crystal & space group & observed & functional & energy of formation [eV/atom] \\
\hline
Bi$_{2}$HgS$_{4}$ & C2/m & - & r2SCAN+rVV10 & -0.35 \\
ordered Sb$_{2}$Te$_{0.5}$Se$_{2.5}$ & P2$_{1}$/c & - & r2SCAN+rVV10 & -0.25 \\
Ga2Se3 & P3m1 & Ga2Se3 (cubic, F-43m): formation enthalpy -408.8 kJ/mol (298 K) & r2SCAN+rVV10 & -0.61 \\
Ti8C7 & Fm-3m & - & DFT-r2SCAN & -0.96 \\
Ba9Hg2Se9 & I4/mmm & - & r2SCAN+rVV10 & -2.12 \\
YBi$_{2}$Mn$_{3}$O$_{11}$ & Pn-3 & - & DFT-r2SCAN & -2.06 \\
CuCr$_{2}$B$_{2}$ & I$\bar{4}$m2 & - & DFT-r2SCAN & -0.27 \\
cubic perovskite LaCuO$_{3}$ & - & - & DFT-HSE06 & -1.97 \\
Ag$_{3}$Al$_{5}$S$_{9}$ & P2$_{1}$ & - & r2SCAN+rVV10 & -0.95 \\
RhPd$_{4}$Ga$_{2}$Al$_{4}$ & P-3m1 & - & DFT-r2SCAN & -0.78 \\
orthorhombic PdSn & - & - & DFT-r2SCAN & -0.51 \\
Hf$_{3}$Zr$_{4}$TaC$_{4}$N$_{4}$ & P6$_{3}$/mmc & - & DFT-r2SCAN & -1.48 \\